Simulation summary

Task: estimate the r²SCAN+rVV10 result for orthorhombic Cl1 Er1 S1 (space group #59).
Answer: effective hole mass parallel to b 0.27 m0 and hole effective mass along [100] 1.1 m0